Calculated properties

Q: What does GGA-PBEsol give for FrHO [Cmc21]?
A: The Voigt–Reuss–Hill shear modulus is 11.00 GPa, the E_VRH is 28.48 GPa, the Poisson's ratio (Hill) is 0.295, the polycrystalline longitudinal sound velocity is 2.305 km/s, the transverse wave speed c_T in a polycrystalline solid is 1.244 km/s and the θ_D from elastic constants is 155.8 K.

Task: estimate the PET-OMAD-S (machine-learned potential) result for K3InBr4 [I4/mmm].
Answer: Voigt–Reuss–Hill shear modulus 7.38 GPa, E_VRH 19.25 GPa, single-crystal elastic constant C11 38.64 GPa, single-crystal elastic constant C12 5.56 GPa, single-crystal elastic constant C13 5.48 GPa and single-crystal elastic constant C33 37.80 GPa